Computed values

Compound; Case; Functional; Remark; Result
zinc-blende ZnTe; (Cl_Te–H_i) defect complex, charge 0, C2v symmetry, local vibrational mode: the 2nd highest of 4, a bend or wag of H across its bonds to Zn and Zn; RPBE at r2SCAN's lattice; -; harmonic wavenumber for a supercell of 64 lattice sites with single-k-point sampling 684 cm^-1
Si(100)-(2×1):H with one H bonded to each Si of every dimer; "gain peak (mostly the Si-H stretch of SiH bonded to three Si; the highest in wavenumber of 3 such) in the infrared difference spectrum (after less before, reacting groups only, field normal to the surface, 20 cm-1 line width) of the step Si-H* + Ir(acac)3 → Si-Ir(acac)2* + Hacac, 1.2 nm² per periodic cell"; r2SCAN+rVV10; the product may have lower forms; harmonic vibrational wavenumber ν̃ 2262 cm^-1
α-quartz SiO2(10-10) with 7.6 vicinal silanols per nm²; loss peak (mostly the O-H stretch of weakly hydrogen-bonded OH bonded to Si) in the infrared difference spectrum (after less before, reacting groups only, field normal to the surface, 20 cm-1 line width) of the step O-H* + HfCl4 → O-HfCl3* + HCl, 1.3 nm² cell; r2SCAN+rVV10; "such values missed their lab check in r2SCAN+rVV10; the product may have lower forms"; harmonic vibrational wavenumber ν̃ 3633 cm^-1
clean Mo(110) surface; band of the O-C stretch of CH3 bonded to O (one mode per cell) at the reacting site before the step OMe* → H2C=O* + H* (earlier: OMe is adsorbed alone), 1.1 nm² per periodic cell; r2SCAN+rVV10; such values missed their lab check in r2SCAN+rVV10; "harmonic vibrational wavenumber ν̃ 1005 cm^-1; harmonic vibrational frequency upon H-to-D isotopic substitution 992 cm^-1"